First-principles data

Q: What does RPBE give for the CoMn (001) surface (space group P4/nmm, no. 129)?
A: The DFT-RPBE OH adsorption energy is -0.72 eV.

Task: estimate the RPBE result for the FeMo₁₅S₃₁Ti (001) surface (space group P1, no. 1).
Answer: DFT-RPBE OH adsorption energy 0.07 eV

Q: What does RPBE give for the B₅Ir₃Pt₂Ru₂ (0001) surface (space group P3m1, no. 156) (slab: large)?
A: The DFT-RPBE OH adsorption energy is 0.27 eV, the DFT-RPBE OOH adsorption energy is 3.55 eV and the E_ads(OH) − E_ads(OOH) (RPBE) is -3.29 eV.

Task: estimate the RPBE result for the (10-10) surface of Sc2Hf5NbN8 (space group P-3m1).
Answer: DFT-RPBE OH adsorption energy -2.18 eV

Task: estimate the RPBE result for the (001) surface of Au2AlGe3As (space group Pmma) (slab: large).
Answer: DFT-RPBE OH adsorption energy 1.03 eV

Q: What does RPBE give for the Au₃C₂Ti₄Tl (0001) surface (space group P6̄m2, no. 187)?
A: The DFT-RPBE OH adsorption energy is 0.93 eV.

Q: What does RPBE give for the (100) surface of Rh4AuSb12 (space group Im-3) (slab: large)?
A: The DFT-RPBE OH adsorption energy is 0.26 eV, the DFT-RPBE OOH adsorption energy is 3.65 eV and the E_ads(OH) − E_ads(OOH) (RPBE) is -3.38 eV.

Task: estimate the RPBE result for the (001) surface of Ba5Ag6C32 (space group P2/m).
Answer: DFT-RPBE OH adsorption energy -2.04 eV

Q: What does RPBE give for Li₂PPt₃ (space group P4₃32, no. 212) (remark: −0.30 eV on another face)?
A: The DFT-RPBE OH adsorption energy is -0.77 eV.

Task: estimate the RPBE result for the LaSbTe₂Th₂ (011̄2) surface (space group P3̄m1, no. 164).
Answer: DFT-RPBE OH adsorption energy -1.72 eV

Task: estimate the RPBE result for the Ga₃Mg₃Ni (201̄) surface (space group C2/m, no. 12).
Answer: DFT-RPBE OH adsorption energy -0.87 eV, Cl adsorption energy (RPBE) -1.51 eV and RPBE-calculated ΔE_ads(Cl) − ΔE_ads(OH) -0.64 eV

Task: estimate the RPBE result for the Ag₇Au₁₁In₂ (202̄1) surface (space group P3̄m1, no. 164).
Answer: DFT-RPBE OH adsorption energy 0.76 eV